Computed values

Crystal	Space group	Theory	Result
BaPb(BO3)2	R-3	r²SCAN	K/μ 2.77; v_l 5.05 km s⁻¹; transverse wave speed c_T 2.49 km s⁻¹; mean sound velocity v_m 2.80 km s⁻¹; Debye temperature 348 K; minimum lattice thermal conductivity 0.97 W/(m·K)
Tl2AgPbBr6	P21/c	r2SCAN+rVV10	shortest Ag–Br bond length 2.72 angstrom; shortest Pb–Br bond length 2.89 angstrom; shortest Tl–Br bond length 3.31 angstrom
Zr4Ru2In5	P2/m	r²SCAN	interband contribution to ε_2 at 0.5 eV 66; interband contribution to ε_2 at 0.75 eV 44; interband contribution to ε_2 at 1 eV 40; interband contribution to ε_2 at 1.25 eV 36; interband contribution to ε_2 at 1.5 eV 31; interband contribution to ε_2 at 2 eV 22
Y2Ir4AlSn3	P-4m2	r²SCAN	interband contribution to ε_2 at 3 eV 12; interband contribution to ε_2 at 5 eV 8.2
CaLa3Rh2	C2/m	r²SCAN	number of electrons in occupied 5d states per La atom 2.1; occupied La 5d band center relative to the Fermi level -1.84 eV; number of electrons in occupied 4f states per La atom 0.2; occupied La 4f band center relative to the Fermi level -2.25 eV; number of electrons in occupied 4d states per Rh atom 8.4; occupied Rh 4d band center relative to the Fermi level -2.64 eV
Sr4Sn2Se9	Pbam	r2SCAN+rVV10	⟨V_Bader⟩(Sr) 19.1 Å3; ⟨V_Bader⟩(Sn) 19.1 Å3; ⟨V_Bader⟩(Se) 33.5 Å3
YIn2GaBr6	R3	r2SCAN+rVV10	electron density-of-states effective mass 4.5 m0; conduction-band effective DOS at room temperature 2.4e+20 per cm³; energy distance from the lowest conduction band to the next 0.35 eV; m_h* 0.97 m0; effective hole mass for density of states calculations 1.1 m0; 300 K effective density of valence-band states N_V 3e+19 per cm³
TlTaS4	C2/c	r2SCAN+rVV10	volume 25.3 Å³/atom